Computed values

Cd₂TeSe [Pna2₁] by r2SCAN+rVV10 => formation energy -0.61 eV/atom
TiAg₂ [P6/mmm] by r2SCAN+D4 => formation energy 0.12 eV/atom
CO2 [Pa-3] by r2SCAN+rVV10 => formation energy -1.38 eV/atom
LiCuVF₇ [C2/c] by r2SCAN+U => formation energy -2.69 eV/atom
RbTiCdAs2 [Ibca] by r²SCAN => formation energy -0.69 eV/atom
Ni₉N [P3̄1m] by r²SCAN => formation energy 0.07 eV/atom
W11O4N16 [Cm] by HSE => formation energy -0.64 eV/atom
TaGa₂Ge₂ [C2] by r²SCAN => formation energy -0.06 eV/atom
LaBiHfO₅ [P4̄], treated as non-magnetic by r2SCAN+rVV10 => formation energy -3.07 eV/atom
MnScO₃ [R3m] by r²SCAN => formation energy -2.94 eV/atom
BaPoO₃ [R3c] by r²SCAN => formation energy -1.97 eV/atom
Mn2Al [I4/mmm] by r²SCAN => formation energy -0.19 eV/atom
Fe₉In₃O₁₆ [P1] by r2SCAN+U => formation energy -1.67 eV/atom
Cu₂CTe₃ [P1] by r2SCAN+rVV10 => formation energy -0.01 eV/atom
SrRu2S5 [I4/mcm] by r²SCAN => formation energy -0.73 eV/atom
In₄As₂S₃ [P1] by r2SCAN+rVV10 => formation energy -0.55 eV/atom